First-principles data

## β-BeO
mBJ results
calculated widest DOS gap near the Fermi level EF: 9.386 eV
calculated gap between the highest occupied and lowest unoccupied levels: 9.386 eV
experimental value: BeO (P63mc): band gap 10.5 eV (300 K, average over anisotropy)

## PdIn (Pm-3m), Ti substituting for In, 6.25% Ti
HISS results
DOS near EF (about ±0.4 eV): 0.333 states/eV per atom

## Ga4Zn2Y3 (C2/m, monoclinic)
GGA-PBEsol results
DOS near EF (about ±0.4 eV): 0.507 states/eV per atom

## ZnAu2Mg3 (P4/mmm, tetragonal), (110) facet, 11.7 Å thin film
GGA-PBEsol results
DOS near EF (about ±0.2 eV): 0.326 states/eV per atom

## AlGa2InO6 (R-3, rhombohedral)
r²SCAN+D4 results
orientationally averaged effective hole mass (harmonic average): 1.872 m0

## hexagonal Gd2O2S (P-3m1, trigonal), (11-20) facet, 3.8 Å thin film
HSE06 hybrid DFT results
electron affinity: 1.86 eV

## PbO2 (C2/m, monoclinic), (100) facet, 7.8 Å thin film
HISS results
ionization energy: 9.04 eV

## Ga2Ti6N (P4/mmm, tetragonal), Hg replacing Ga, 1/8 substitution
DFT-LDA results
remark: doubtful: it includes the strain energy of another functional's geometry
substitution energy: 0.36 eV

## Ag3Cu3Pt (Cmcm)
MACE-MPA-0 (machine-learned potential) results
compression modulus: 110 GPa

## Ti4Zr (C2/m, monoclinic), W replacing Ti, 1/24 substitution
r2SCAN meta-GGA results
lattice parameter a: 9.320 angstrom
unit-cell parameter b: 4.216 angstrom
unit cell dimension c: 6.583 angstrom
mean dopant-site bond length (CN = 12): 2.947 angstrom
change in cell volume per atom: -0.476 %

## MgIn6Sn2 (P-3m1), (10-11) surface, 8.2 Å film
DFT-LDA results
specific surface energy: 0.54 J/m²

## CuPt7 (Fm-3m, cubic), Pd replacing Pt (next to 12 Pt), 1/28 substitution
BEEF-vdW results
substitution energy: 0.03 eV